Compound, Symmetry, Functional, Result
Mg₂GaAl₃O₈, R3m, DFT-PBEsol, 50th-percentile optical transition energy 11.52 eV
Ir₄As₄Te₃Se, R3, DFT-HSE06, 50th-percentile optical transition energy 4.680 eV; mixing energy relative to IrAsTe and IrAsSe in the P213 structure 20.74 meV per atom
sodium antimony disulfide (NaSbS₂), C2/m, CAM-B3LYP, 50th-percentile optical transition energy 7.091 eV
Mg₂Ag₄SnGeSe₈, C2, r2SCAN-L, 50th-percentile optical transition energy 4.423 eV